Relaxed structures from a DFT study of Na on Cd's site at the Te core of the Frank partial of interstitial type in CdTe (F-43m)

They can include metastable forms and reference structures, such as a clean host or a free molecule. Learned potentials proposed many of the starting structures, and made any amorphous part.

The defect in the dipole's cell (Cd311NaTe312, net moment 1 μB), relaxed in r2SCAN:
624
Lattice="24.1519 -24.6526 0.0031 23.9229 24.6526 -0.1369 0 0 18.5481" pbc="T T T"
Cd 41.643 2.267 -0.096
Te 33.529 3.321 -0.066
Cd 35.836 5.046 -0.054
Te 19.853 7.125 -0.057
Te 28.036 7.08 -0.079
Cd 22.574 7.992 -0.073
Cd 30.705 8.1 -0.106
Te 22.668 10.849 -0.089
Te 30.759 10.971 -0.119
Cd 25.36 11.775 -0.104
Cd 17.405 12.185 -0.064
Te 27.923 -15.627 -0.031
Cd 30.614 -14.772 -0.027
Te 14.684 -12.559 0.01
Te 30.622 -11.952 -0.027
Te 22.633 -11.85 -0.029
Cd 17.253 -11.293 -0.008
Cd 33.389 -11.345 -0.023
Cd 25.298 -10.861 -0.032
Te 17.365 -8.455 -0.001
Te 33.348 -8.488 -0.026
Cd 12.057 -8.187 0.013
Te 25.336 -8.023 -0.031
Cd 36.122 -7.949 -0.013
Cd 19.94 -7.2 -0.015
Cd 28.033 -7.114 -0.029
Te 12.226 -5.365 0.043
Cd 6.761 -5.118 0.009
Te 36.074 -5.062 0.022
Te 19.972 -4.351 -0.005
Te 28.1 -4.265 -0.027
Cd 30.832 -3.429 -0.02
Cd 22.629 -3.322 -0.019
Te 6.698 -2.3 -0.004
Te 22.638 -0.467 -0.011
Te 30.857 -0.543 0.007
Cd 25.341 0.448 -0.013
Cd 33.565 0.372 -0.037
Te 16.997 3.314 0.005
Te 25.299 3.302 -0.044
Cd 19.719 4.228 -0.046
Cd 28.011 4.223 -0.05
Te 11.841 8.562 0.033
Cd 14.677 8.815 0.01
Te 14.617 11.681 -0.024
Cd 11.822 5.797 0.282
Cd 37.738 1.965 1.075
Cd 40.527 -1.404 2.005
Te 8.084 1.542 1.993
Te 43.135 -2.37 2.114
Cd 13.691 -1.065 2.09
Cd 45.494 2.376 2.131
Cd 24.127 23.211 2.146
Te 40.236 -5.818 2.192
Cd 42.992 -5.179 2.172
Te 16.004 -4.704 2.229
Cd 8.079 -1.259 2.207
Te 40.336 1.377 2.214
Cd 5.384 2.378 2.168
Te 12.857 4.119 2.235
Cd 32.111 4.283 2.247
Te 37.38 4.483 2.24
Cd 15.655 4.57 2.243
Cd 39.942 5.741 2.153
Te 32.094 7.179 2.212
Cd 26.646 8.002 2.236
Cd 34.549 8.674 2.159
Te 26.721 10.853 2.214
Te 34.684 11.515 2.182
Cd 21.363 11.843 2.231
Cd 29.385 11.88 2.198
Te 21.406 14.683 2.206
Te 29.455 14.733 2.184
Cd 24.097 15.581 2.195
Cd 32.043 15.946 2.18
Cd 16.076 16.013 2.225
Te 24.104 18.416 2.169
Cd 26.758 19.397 2.174
Te 24.2 -23.273 2.267
Te 21.385 -19.466 2.292
Cd 24.013 -18.441 2.285
Te 16.004 -16.1 2.312
Te 31.913 -15.758 2.284
Te 23.96 -15.618 2.287
Cd 18.605 -14.934 2.298
Cd 26.616 -14.645 2.282
Te 34.671 -12.348 2.322
Te 18.657 -12.106 2.305
Cd 13.288 -11.77 2.328
Te 26.63 -11.816 2.288
Cd 21.268 -10.956 2.294
Cd 29.328 -10.936 2.288
Te 37.414 -9.035 2.302
Te 21.319 -8.115 2.299
Te 29.361 -8.099 2.29
Cd 15.947 -7.556 2.275
Cd 32.108 -7.355 2.288
Cd 23.98 -7.096 2.294
Te 8.227 -5.878 2.297
Te 32.146 -4.482 2.298
Te 24.031 -4.25 2.292
Cd 18.565 -3.419 2.299
Cd 26.729 -3.326 2.297
Te 2.834 -2.419 2.314
Te 34.915 -0.853 2.335
Te 18.504 -0.535 2.324
Te 26.757 -0.472 2.303
Cd 29.47 0.433 2.327
Cd 21.201 0.451 2.285
Te 21.147 3.317 2.283
Te 29.425 3.295 2.272
Cd 23.88 4.205 2.275
Te 5.049 5.192 2.264
Cd 7.698 6.084 2.272
Te 23.946 7.062 2.251
Te 15.824 7.507 2.286
Cd 18.579 8.2 2.263
Te 18.631 11.066 2.251
Cd 13.323 12.749 2.297
Te 13.428 -8.936 2.355
Cd 10.81 -4.616 2.355
Cd 34.923 -3.809 2.354
Cd 10.525 9.476 2.38
Te 10.882 -1.781 2.468
Cd 37.096 -0.04 4.023
Te 39.08 -2.075 4.335
Cd 44.398 -1.436 4.443
Cd 11.783 5.47 4.45
Cd 25.511 -22.256 4.539
Cd 38.9 -4.868 4.51
Te 4.006 1.427 4.47
Te 44.272 1.37 4.457
Cd 8.979 2.347 4.525
Te 41.377 5.054 4.48
Te 35.958 7.9 4.475
Cd 30.702 8.101 4.529
Cd 38.489 9.259 4.492
Te 22.671 10.846 4.548
Te 30.756 10.972 4.517
Cd 25.363 11.78 4.533
Cd 33.289 12.312 4.502
Te 25.426 14.626 4.51
Te 17.361 14.983 4.543
Cd 28.089 15.625 4.502
Cd 20.109 15.675 4.522
Te 20.126 18.499 4.49
Te 28.111 18.466 4.479
Cd 22.809 19.389 4.488
Te 22.864 22.221 4.459
Te 25.3 -19.432 4.595
Cd 20.073 -18.548 4.616
Cd 27.939 -18.455 4.586
Te 20.005 -15.742 4.616
Te 27.915 -15.634 4.595
Cd 30.599 -14.769 4.582
Cd 22.636 -14.68 4.609
Te 14.696 -12.559 4.634
Te 22.637 -11.852 4.614
Te 30.617 -11.949 4.606
Cd 17.251 -11.257 4.608
Cd 33.374 -11.307 4.634
Cd 25.302 -10.864 4.61
Te 9.502 -9.502 4.642
Te 33.345 -8.461 4.616
Te 17.342 -8.415 4.593
Te 25.344 -8.026 4.612
Cd 36.123 -7.939 4.621
Cd 19.933 -7.201 4.61
Cd 28.041 -7.116 4.614
Cd 6.805 -5.088 4.595
Te 19.977 -4.345 4.599
Te 28.105 -4.266 4.617
Cd 14.697 -3.966 4.628
Cd 30.838 -3.433 4.618
Cd 22.642 -3.323 4.604
Te 6.837 -2.257 4.551
Cd 4.158 -1.392 4.595
Te 22.624 -0.467 4.602
Te 30.864 -0.545 4.649
Cd 17.099 0.406 4.632
Cd 25.335 0.447 4.612
Cd 33.569 0.376 4.605
Cd 41.624 2.264 4.565
Te 25.298 3.3 4.597
Te 33.531 3.324 4.569
Te 16.955 3.359 4.59
Cd 19.715 4.228 4.601
Cd 28.012 4.223 4.588
Cd 35.835 5.058 4.58
Te 8.972 5.155 4.596
Te 19.848 7.12 4.587
Te 28.032 7.079 4.554
Cd 22.573 7.989 4.572
Te 11.827 8.319 4.631
Cd 14.638 8.731 4.59
Te 14.583 11.605 4.604
Cd 17.366 12.144 4.566
Cd 12.031 -8.138 4.674
Te 12.136 -5.306 4.749
Te 36.077 -5.052 4.66
Te 14.584 -1.108 4.686
Te 11.72 1.75 4.94
Cd 11.574 -1.114 5.094
Cd 37.718 1.976 5.675
Cd 40.517 -1.404 6.652
Te 40.229 -5.819 6.826
Cd 42.985 -5.18 6.809
Te 43.124 -2.37 6.76
Te 7.678 1.385 6.791
Cd 45.556 2.366 6.754
Cd 39.935 5.748 6.791
Te 32.091 7.176 6.846
Cd 34.549 8.666 6.797
Te 34.685 11.506 6.817
Cd 29.384 11.877 6.835
Te 21.407 14.679 6.837
Te 29.446 14.73 6.823
Cd 24.099 15.58 6.825
Cd 32.027 15.956 6.819
Te 24.12 18.416 6.799
Cd 26.777 19.401 6.792
Cd 24.155 23.227 6.753
Te 24.275 -23.254 6.881
Te 21.394 -19.476 6.928
Te 29.203 -19.412 6.918
Cd 24.016 -18.444 6.912
Te 15.999 -16.093 6.949
Te 31.895 -15.716 6.913
Te 23.968 -15.622 6.925
Cd 18.597 -14.92 6.927
Cd 26.628 -14.654 6.921
Te 34.675 -12.388 6.926
Te 18.646 -12.092 6.926
Te 26.632 -11.824 6.928
Cd 21.261 -10.953 6.929
Cd 29.33 -10.944 6.929
Te 37.409 -9.039 6.931
Te 21.312 -8.111 6.926
Te 29.365 -8.104 6.933
Cd 15.977 -7.628 6.943
Cd 32.109 -7.346 6.939
Cd 23.974 -7.092 6.926
Te 8.166 -5.869 6.946
Te 16.095 -4.783 6.929
Te 32.151 -4.475 6.941
Te 24.022 -4.246 6.927
Cd 18.612 -3.406 6.92
Cd 26.722 -3.325 6.932
Te 2.865 -2.411 6.891
Cd 8.078 -1.431 6.94
Te 18.543 -0.531 6.908
Te 26.746 -0.471 6.934
Cd 21.227 0.458 6.924
Te 40.3 1.374 6.861
Cd 5.075 2.43 6.87
Te 21.138 3.323 6.928
Te 29.424 3.294 6.908
Cd 23.87 4.207 6.914
Cd 32.112 4.281 6.884
Te 37.376 4.482 6.873
Cd 7.714 6.142 6.902
Te 23.95 7.062 6.89
Te 15.797 7.491 6.922
Cd 26.65 8.001 6.873
Cd 18.573 8.194 6.909
Cd 10.527 9.416 6.915
Te 26.72 10.852 6.851
Te 18.623 11.058 6.885
Cd 21.358 11.837 6.865
Cd 13.319 12.748 6.914
Cd 16.071 16.012 6.857
Cd 13.292 -11.791 6.95
Te 13.439 -8.96 6.971
Cd 34.929 -3.8 6.994
Te 34.93 -0.842 6.974
Cd 29.462 0.431 6.96
Cd 15.918 4.518 7.005
Cd 10.702 -4.541 7.087
Te 12.981 4.723 7.102
Te 10.745 -1.772 7.603
Te 12.015 2.14 7.647
Cd 37.096 -0.03 8.687
Te 14.537 -0.957 8.841
Cd 9.213 2.515 8.804
Te 39.072 -2.08 8.98
Cd 44.423 -1.437 9.073
Te 44.291 1.371 9.069
Te 41.381 5.056 9.11
Te 35.958 7.891 9.113
Cd 38.484 9.259 9.133
Cd 33.291 12.311 9.136
Te 25.411 14.618 9.147
Cd 28.072 15.611 9.139
Te 28.068 18.449 9.124
Te 20.142 18.517 9.121
Cd 22.827 19.403 9.112
Te 22.896 22.234 9.075
Cd 25.449 -22.241 9.242
Te 25.286 -19.42 9.239
Cd 20.076 -18.541 9.244
Cd 27.926 -18.444 9.238
Te 20 -15.734 9.244
Te 27.923 -15.626 9.245
Cd 22.633 -14.679 9.241
Te 30.623 -11.952 9.25
Te 22.633 -11.85 9.247
Cd 33.389 -11.344 9.249
Cd 25.298 -10.861 9.244
Te 33.348 -8.487 9.249
Te 25.336 -8.023 9.247
Cd 19.94 -7.197 9.245
Cd 28.034 -7.115 9.247
Cd 38.899 -4.874 9.151
Te 19.972 -4.348 9.244
Cd 14.683 -3.797 9.176
Cd 22.63 -3.32 9.247
Te 6.691 -2.305 9.245
Cd 4.042 -1.402 9.245
Te 22.628 -0.466 9.241
Cd 33.565 0.372 9.239
Te 3.926 1.417 9.221
Cd 41.645 2.268 9.176
Te 25.297 3.302 9.232
Te 33.529 3.321 9.207
Cd 28.01 4.222 9.224
Cd 35.836 5.045 9.218
Te 9.055 5.257 9.211
Te 19.852 7.121 9.225
Te 28.035 7.079 9.19
Cd 22.572 7.99 9.21
Cd 30.704 8.1 9.165
Cd 14.679 8.816 9.225
Te 22.667 10.847 9.185
Te 30.758 10.97 9.152
Te 14.618 11.682 9.228
Cd 25.359 11.774 9.169
Cd 17.406 12.186 9.203
Te 17.382 15.02 9.175
Cd 20.133 15.697 9.154
Cd 30.614 -14.771 9.253
Te 14.684 -12.56 9.275
Cd 17.254 -11.296 9.256
Te 9.505 -9.506 9.268
Te 17.368 -8.458 9.254
Cd 12.054 -8.182 9.299
Cd 36.122 -7.949 9.258
Te 12.219 -5.362 9.329
Cd 6.758 -5.124 9.274
Te 36.075 -5.061 9.296
Te 28.1 -4.265 9.252
Cd 30.832 -3.43 9.256
Te 30.858 -0.543 9.284
Cd 17.094 0.203 9.289
Cd 25.334 0.448 9.251
Te 16.992 3.308 9.327
Cd 19.71 4.223 9.271
Te 11.842 8.569 9.293
Cd 11.826 5.808 9.571
Cd 37.742 1.964 10.359
Cd 40.53 -1.405 11.282
Te 8.061 1.539 11.272
Cd 42.996 -5.178 11.444
Te 43.139 -2.368 11.388
Cd 13.64 -1.16 11.378
Cd 5.369 2.386 11.447
Cd 45.492 2.378 11.404
Cd 39.943 5.741 11.426
Cd 34.548 8.668 11.431
Cd 32.033 15.939 11.45
Te 24.105 18.424 11.441
Cd 26.759 19.401 11.443
Cd 24.126 23.212 11.415
Te 24.198 -23.271 11.541
Cd 15.957 -7.585 11.544
Te 40.239 -5.815 11.465
Te 16.036 -4.746 11.507
Cd 8.038 -1.267 11.471
Cd 21.152 0.419 11.541
Te 40.342 1.377 11.487
Te 29.423 3.294 11.545
Te 12.886 4.143 11.507
Cd 32.11 4.28 11.521
Te 37.38 4.485 11.513
Cd 15.669 4.709 11.548
Te 5.049 5.199 11.539
Cd 7.703 6.082 11.549
Te 23.955 7.062 11.525
Te 32.092 7.175 11.484
Te 15.829 7.613 11.536
Cd 26.652 8.001 11.508
Cd 18.6 8.235 11.541
Te 26.723 10.852 11.486
Te 18.644 11.099 11.523
Te 34.683 11.507 11.454
Cd 21.376 11.862 11.504
Cd 29.386 11.876 11.469
Te 21.412 14.7 11.477
Te 29.446 14.728 11.456
Cd 24.104 15.59 11.466
Cd 16.079 16.017 11.496
Te 21.383 -19.464 11.566
Cd 24.01 -18.438 11.559
Te 16.003 -16.1 11.583
Te 31.92 -15.759 11.558
Te 23.959 -15.615 11.563
Cd 18.603 -14.932 11.57
Cd 26.616 -14.643 11.558
Te 34.674 -12.346 11.592
Te 18.655 -12.105 11.574
Cd 13.289 -11.784 11.598
Te 26.63 -11.814 11.565
Cd 21.263 -10.949 11.565
Cd 29.329 -10.935 11.565
Te 13.431 -8.954 11.628
Te 37.417 -9.033 11.571
Te 21.31 -8.108 11.567
Te 29.361 -8.099 11.567
Cd 32.108 -7.356 11.564
Cd 23.971 -7.089 11.566
Te 8.203 -5.889 11.57
Cd 10.777 -4.615 11.633
Te 32.145 -4.483 11.574
Te 24.02 -4.243 11.566
Cd 34.922 -3.812 11.629
Cd 18.578 -3.384 11.557
Cd 26.719 -3.323 11.569
Te 2.834 -2.415 11.578
Te 34.913 -0.855 11.61
Te 18.506 -0.557 11.591
Te 26.745 -0.47 11.573
Cd 29.46 0.432 11.599
Te 21.151 3.308 11.574
Cd 23.869 4.202 11.553
Cd 13.327 12.751 11.557
Cd 10.533 9.479 11.651
Te 10.803 -1.795 11.759
Cd 37.092 -0.038 13.3
Te 39.078 -2.074 13.609
Cd 44.402 -1.435 13.718
Te 3.997 1.431 13.748
Te 44.273 1.372 13.731
Cd 11.787 5.47 13.716
Te 35.955 7.895 13.749
Te 22.87 22.227 13.734
Cd 25.504 -22.252 13.816
Cd 38.903 -4.867 13.784
Te 6.804 -2.26 13.823
Cd 8.993 2.332 13.795
Cd 41.626 2.267 13.841
Te 33.529 3.321 13.843
Te 41.375 5.056 13.755
Te 28.033 7.077 13.828
Cd 22.616 8.034 13.846
Cd 30.702 8.094 13.803
Cd 38.488 9.251 13.766
Te 22.693 10.884 13.823
Te 30.749 10.963 13.791
Cd 25.385 11.798 13.807
Cd 17.373 12.162 13.84
Cd 33.283 12.292 13.776
Te 25.43 14.64 13.784
Te 17.367 15 13.817
Cd 28.093 15.631 13.776
Cd 20.116 15.686 13.796
Te 20.13 18.508 13.764
Te 28.101 18.469 13.754
Cd 22.815 19.395 13.763
Te 25.298 -19.429 13.869
Cd 20.072 -18.544 13.891
Cd 27.937 -18.451 13.861
Te 20.002 -15.737 13.891
Te 27.919 -15.631 13.87
Cd 30.606 -14.771 13.857
Cd 22.632 -14.673 13.884
Te 14.696 -12.569 13.907
Te 30.622 -11.95 13.881
Te 22.631 -11.845 13.887
Cd 17.251 -11.267 13.883
Cd 33.38 -11.309 13.908
Cd 25.297 -10.859 13.885
Te 9.476 -9.527 13.916
Te 33.348 -8.463 13.891
Te 17.346 -8.429 13.871
Cd 12.008 -8.196 13.947
Te 25.336 -8.021 13.886
Cd 36.127 -7.943 13.895
Cd 19.928 -7.191 13.884
Cd 28.034 -7.113 13.888
Cd 6.792 -5.088 13.87
Te 36.079 -5.056 13.934
Te 19.966 -4.346 13.874
Te 28.096 -4.263 13.891
Cd 14.639 -4.104 13.89
Cd 30.83 -3.434 13.892
Cd 22.619 -3.308 13.879
Cd 4.133 -1.388 13.872
Te 22.611 -0.459 13.871
Te 30.856 -0.545 13.921
Cd 25.315 0.443 13.884
Cd 33.563 0.372 13.878
Na 16.874 0.594 13.929
Te 25.298 3.299 13.871
Te 16.976 3.667 13.861
Cd 28.008 4.22 13.862
Cd 19.736 4.319 13.873
Te 8.977 5.144 13.868
Cd 35.834 5.053 13.855
Te 19.896 7.202 13.862
Te 11.829 8.324 13.904
Cd 14.633 8.774 13.862
Te 14.585 11.641 13.879
Te 12.075 -5.38 14.021
Te 14.454 -1.307 13.979
Te 11.719 1.702 14.204
Cd 11.616 -1.198 14.397
Cd 37.719 1.977 14.95
Cd 40.517 -1.403 15.925
Te 43.126 -2.368 16.035
Cd 45.554 2.368 16.031
Cd 24.154 23.228 16.035
Te 40.231 -5.817 16.102
Cd 42.987 -5.178 16.085
Te 7.675 1.386 16.062
Te 40.301 1.376 16.135
Cd 5.076 2.435 16.144
Te 37.376 4.483 16.149
Cd 39.935 5.748 16.067
Te 32.09 7.173 16.122
Cd 26.657 8.002 16.149
Cd 34.549 8.661 16.073
Te 26.724 10.853 16.128
Te 34.684 11.499 16.093
Cd 21.37 11.855 16.14
Cd 29.386 11.876 16.112
Te 21.413 14.695 16.114
Te 29.441 14.727 16.1
Cd 24.106 15.588 16.102
Cd 16.074 16.015 16.134
Cd 32.019 15.953 16.096
Te 24.121 18.423 16.076
Cd 26.779 19.405 16.073
Te 24.273 -23.253 16.159
Te 21.392 -19.474 16.202
Te 29.205 -19.408 16.19
Cd 24.015 -18.442 16.186
Te 15.997 -16.092 16.226
Te 31.904 -15.719 16.187
Te 23.967 -15.619 16.197
Cd 18.595 -14.918 16.204
Cd 26.628 -14.653 16.194
Te 34.679 -12.389 16.205
Te 18.643 -12.09 16.207
Cd 13.294 -11.805 16.227
Te 26.632 -11.822 16.2
Cd 21.257 -10.946 16.206
Cd 29.33 -10.943 16.201
Te 13.444 -8.978 16.243
Te 37.412 -9.037 16.21
Te 21.303 -8.105 16.205
Te 29.364 -8.104 16.203
Cd 15.983 -7.641 16.224
Cd 32.108 -7.348 16.212
Cd 23.965 -7.085 16.202
Te 8.148 -5.875 16.222
Te 16.113 -4.809 16.196
Te 32.148 -4.477 16.212
Te 24.011 -4.24 16.201
Cd 18.623 -3.379 16.211
Cd 26.711 -3.322 16.207
Te 2.864 -2.408 16.179
Cd 8.043 -1.433 16.206
Te 34.926 -0.846 16.246
Te 18.572 -0.557 16.196
Te 26.738 -0.468 16.207
Cd 21.201 0.427 16.218
Cd 29.454 0.43 16.233
Te 21.145 3.315 16.184
Te 29.423 3.293 16.182
Cd 23.864 4.205 16.184
Cd 32.11 4.278 16.158
Cd 7.72 6.138 16.17
Te 23.961 7.064 16.165
Te 15.797 7.594 16.221
Cd 18.587 8.229 16.178
Cd 10.537 9.415 16.194
Te 18.634 11.091 16.161
Cd 13.322 12.749 16.203
Cd 34.927 -3.804 16.267
Cd 15.938 4.665 16.269
Cd 10.683 -4.545 16.361
Te 12.978 4.74 16.367
Te 10.69 -1.789 16.897
Te 12.032 2.147 16.895
Cd 37.094 -0.029 17.953
Te 14.548 -0.945 18.092
Cd 9.232 2.511 18.058
Te 39.069 -2.08 18.252
Cd 44.422 -1.437 18.349
Te 44.29 1.371 18.345
Cd 38.898 -4.874 18.425
Cd 14.678 -3.788 18.399
Te 41.381 5.056 18.386
Te 35.957 7.892 18.39
Cd 38.484 9.26 18.412
Cd 33.291 12.312 18.409
Te 25.413 14.619 18.424
Cd 28.074 15.613 18.418
Cd 20.132 15.696 18.433
Te 20.141 18.517 18.398
Te 28.071 18.45 18.404
Cd 22.827 19.403 18.392
Te 22.895 22.233 18.355
Cd 25.452 -22.241 18.518
Te 25.288 -19.42 18.511
Cd 20.076 -18.541 18.52
Cd 27.928 -18.445 18.512
Te 20.001 -15.735 18.52
Cd 22.633 -14.679 18.514
Te 9.505 -9.505 18.541
Cd 4.047 -1.403 18.534
Cd 17.119 0.213 18.486
Te 3.93 1.417 18.495
Te 9.05 5.251 18.485
Te 17.381 15.019 18.454
